First-principles data

Calculations on CaAg₂Na₂Br₆ (C2/m, No. 12) with DFT-HSE06 yield a computed E_gap of 3.98 eV.
With r2SCAN+U, we obtain for GaPtFeO₆ (P-31c, No. 163) a V/N of 10.4 Å3/atom.
Calculations on La2YbNbO6 (P21/c) with DFT-r2SCAN yield an on-site magnetic moment m_La of 0.03 μ_B, an on-site magnetic moment m_Yb of -0.11 μ_B and an on-site magnetic moment m_Nb of 0.46 μ_B.
With r2SCAN+rVV10, we obtain for SnF₄ (Ccce, No. 68) an electron effective mass along [100] of 0.45 m₀, a c-axis electron effective mass of 0.46 m₀ and an effective electron mass in the b direction of 0.86 m₀.